DFT results

With DFT-HSE06, we obtain for BCT-ZnO (uniaxial strain ∥ [001]: +0.8%) a calculated smallest direct gap of 2.363 eV. Measurements on unstrained ZnO (hexagonal, P63mc) find a band gap of 3.3 eV.

With DFT-r2SCAN, we obtain for Sn₂Hg₃Cs₂S₈ (P1̄) a calculated smallest direct gap of 2.080 eV.

Calculations on In3P2Sb (P-4m2) with r²SCAN+SOC (remark: doubtful: the gap is so narrow that the bands may be crossed or inverted) yield a calculated smallest direct gap of 0.081 eV.

Calculations on ScInSb2Te6 (Imm2) with HISS (remark: doubtful: it relaxed to a cell whose proportions differ from the given one's by over 8%) yield a calculated smallest direct gap of 0.417 eV.

Calculations on Ga₄InAs₂P₃ (R3m) with DFT (LDA) yield a calculated smallest direct gap of 0.623 eV.

With HISS, we obtain for Pb₂HgMgAs₃P (P1) (at the lattice parameters of MgHgSn₂As₃P) a calculated smallest direct gap of 0.298 eV.

With DFT-PBEsol, we obtain for BaTiNb2O8 (P-3m1) a calculated smallest direct gap of 2.978 eV.

Calculations on Zr₂Ag₄Se₃S₃ (Cm) with DFT-PBEsol yield a calculated smallest direct gap of 0.703 eV.

With GW (G₀W₀@PBEsol), we obtain for ordered Cs₁.₅Li₁.₅P (R3̄m) (at the lattice parameters of Cs₃Li₃As₂) a calculated smallest direct gap of 2.316 eV.

Calculations on ordered Al₁.₅In₀.₅S₃ (R3) (at the lattice parameters of Sc₃InS₆) with GW (G₀W₀@HSE06) yield a calculated smallest direct gap of 2.304 eV.

Calculations on SnBeBaO₄ (Cm) with DFT-HSE06 yield a calculated smallest direct gap of 4.505 eV.

Calculations on Bi2Ti4O11 (C2/m) (+2% biaxial strain in the (001) plane, other dimensions held) with DFT-HSE06 yield a calculated smallest direct gap of 3.956 eV, an energy relative to the unstrained cell of 10.74 meV/atom and a mean in-plane stress, positive in tension of 6.742 GPa.

With DFT-HSE06, we obtain for ZnMgK₂STe₂ (Cm) a calculated smallest direct gap of 3.037 eV.

Calculations on Zn₃BeSe₄ (Pm) with optB88-vdW yield a calculated smallest direct gap of 1.718 eV.

With DFT-HSE06, we obtain for ZnMg3S3Se (R3m) (+1.5% biaxial strain in the (11-20) plane, other dimensions held) a calculated smallest direct gap of 3.145 eV.

With GLLB-SC, we obtain for Ba₅P₄ (Cmce) ((001) biaxial strain, ε = -1.5%) a calculated smallest direct gap of 2.337 eV.